Computed values

[GGA-PBEsol] Na3LiH4 in Pm-3m: bulk modulus = 27 GPa
[PET-MAD-S 1.6 (machine-learned potential)] Ti2N in R-3m: bulk modulus = 167 GPa
[SevenNet-0+D3(BJ) (machine-learned potential)] Bi2S2ICl in Pmn2_1: bulk modulus = 22 GPa
[rev-vdW-DF2] zinc-blende GaN in F-43m: bulk modulus = 173 GPa [experiment: GaN (hexagonal, P63mc): bulk modulus = 188 GPa]
[MACE-MPA-0 (machine-learned potential)] B8As3PSb4 in I-4m2: bulk modulus = 133 GPa
[GGA-PBE] α-aluminum(III) oxide in R-3c: bulk modulus = 231 GPa [experiment: bulk modulus = 253 GPa (corundum, adiabatic)]
[PET-OMAD-S (machine-learned potential)] Pb6Te2SSe3 in Cm: bulk modulus = 38 GPa
[GGA-PBE] ZrSiO4 in Cmmm: bulk modulus = 231 GPa [experiment: ZrSiO4 (zircon, I41/amd): bulk modulus = 234 GPa (single crystal, 298 K, assumed K' of 4; data considered anomalous, high-pressure X-ray diffraction)]
[r²SCAN+D4] In2GaAlAs4 in Pmm2: bulk modulus = 68 GPa
[SevenNet-l3i5 (machine-learned potential)] Nb3VC2N2 in P3m1: bulk modulus = 273 GPa
[GGA-PBE] In2GaAlAs2P2 in Pmm2: bulk modulus = 62 GPa
[PET-MAD-S 1.6+D3(BJ) (machine-learned potential)] Mo3Se2S4 in P1: bulk modulus = 46 GPa
[GGA-PBEsol] HgPb3S4 in Pm-3m: bulk modulus = 62 GPa
[PET-OMAD-S (machine-learned potential)] Ga3Al2As4P in Cm: bulk modulus = 68 GPa
[MACE-MPA-0 (machine-learned potential)] NaLiTaNbO6 in R3: bulk modulus = 98 GPa
[PET-OMat-S (machine-learned potential)] Fe3NiSb3As5 in Pm: bulk modulus = 99 GPa
[r²SCAN+D3(BJ)] Li3Mg5 in Im-3m: bulk modulus = 32 GPa
[PET-OMAD-S (machine-learned potential)] BiSb3S2Te4 in Cm: bulk modulus = 26 GPa
[rVV10] aluminium nitride (AlN) in P-6m2: bulk modulus = 91 GPa [experiment: AlN (wurtzite, P63mc): bulk modulus = 208 GPa]
[PBE+D3] CuAu-ordered AlInAs2: bulk modulus = 62 GPa
[PET-OMAD-S+D3(BJ) (machine-learned potential)] Ga12TeS5Se6 in P31m: bulk modulus = 37 GPa
[GGA-PBE] InAlPBi in Cm: bulk modulus = 46 GPa
[EAM (force field)] TiTaW2 in Cmm2: bulk modulus = 204 GPa
[MACE-MPA-0+D3(BJ) (machine-learned potential)] yttrium orthotantalate (YTaO4) in P2_1: bulk modulus = 157 GPa